Simulation summary

HfWN2 (P-6m2) | PET-OMat-S (machine-learned potential) | G_Hill: 190.1 GPa | VRH Young's modulus: 472.7 GPa | C11: 561.0 GPa | C12: 146.6 GPa | C13: 185.6 GPa | C33: 608.5 GPa
WNbSi4 (P4/mmm) | PET-OMAD-S (machine-learned potential) | G_Hill: 135.5 GPa | VRH Young's modulus: 326.8 GPa | C11: 309.8 GPa | C12: 126.1 GPa | C13: 100.4 GPa | C33: 400.8 GPa
Ga4P3N (P-43m) | PET-OMAD-S (machine-learned potential) | G_Hill: 55.71 GPa | VRH Young's modulus: 139.8 GPa | highest Γ-point phonon frequency of the simulation cell: 468.9 1/cm | enthalpy of mixing ΔH_mix from the F-43m end members GaP and GaN: 132.5 meV per atom | VRH Poisson's ratio: 0.255 | Vickers hardness H_V from an empirical formula: 8.411 GPa
BaPb2As2 (P-3m1) | PET-OMAD-S (machine-learned potential) | G_Hill: 10.09 GPa | VRH Young's modulus: 27.52 GPa | C11: 54.62 GPa | C12: 46.49 GPa | C13: 21.95 GPa | C33: 35.94 GPa
ZnGeN2 (zinc germanium nitride) (R-3m), -2.4% biaxial strain in the (0001) plane | PBEsol | G_Hill: 119.0 GPa | VRH Young's modulus: 309.2 GPa | C11: 533.3 GPa | C12: 160.3 GPa | C13: 113.0 GPa
GeSiC2 (R3m), -1.2% biaxial strain in the (11-20) plane | PBEsol | G_Hill: 152.2 GPa | VRH Young's modulus: 363.9 GPa | strain energy per atom: 5.188 meV per atom | mean biaxial stress (tension positive): -5.915 GPa | VRH Poisson's ratio: 0.195
delafossite CuScO2 (R-3m) | PET-OMAD-S (machine-learned potential) | G_Hill: 31.49 GPa | VRH Young's modulus: 88.01 GPa | highest Γ-point phonon frequency of the simulation cell: 687.4 1/cm | VRH Poisson's ratio: 0.397 | longitudinal wave speed c_L in a polycrystal: 6.307 km s⁻¹ | aggregate shear-wave velocity V_S: 2.603 km s⁻¹
RbKH2 (P4/mmm) | PET-OMAD-S (machine-learned potential) | G_Hill: 9.85 GPa | VRH Young's modulus: 24.02 GPa | highest Γ-point phonon frequency of the simulation cell: 734.0 1/cm | enthalpy of mixing ΔH_mix from the Fm-3m end members KH and RbH: 8.058 meV per atom | VRH Poisson's ratio: 0.220 | longitudinal wave speed c_L in a polycrystal: 3.551 km s⁻¹